Calculated properties

DD-PBE0 on HSE06 geometries run on zinc-blende GaAs (F-43m, No. 216), platinum incorporated on the gallium sublattice, charge 0, spin 3/2, about Td symmetry, nucleus: As with 4 Ga at 2.45 to 2.46 Å, 6.18 Å from the atom with the most spin, mean of 12 alike (remark: the ground state is unsure) finished: ⁷⁵As nuclear quadrupole coupling constant = 5.79 MHz, spin density integrated over the atom's Voronoi cell = 0.032 electrons